compound  space group  case  theory  remark  result
titanium vanadium carbide (TiV₂C₃)  #71  -  GGA-PBEsol  -  average distance from V to its 6 nearest neighbors 2.079 Å
gallium vanadium carbide (GaVC₂)  #186  -  PW91  doubtful  ε∞ (isotropic average) 19.53; orientationally averaged refractive index in the long-wavelength limit 4.420
indium lead telluride (InPb₄Te₅)  #139  (1 0 0)-oriented surface, 4.5 Å thin film  AM05  doubtful  density of electronic states g(E) within roughly 0.2 eV on either side of the Fermi level 0.130 states/eV per atom
ordered Sn₀.₁₂₅Ge₀.₆₂₅Si₀.₂₅  #156  Bi_Sn, substituted fraction x = 1/4  AM05  doubtful: it includes the strain energy of another functional's geometry  substitution energy E_sub 0.98 eV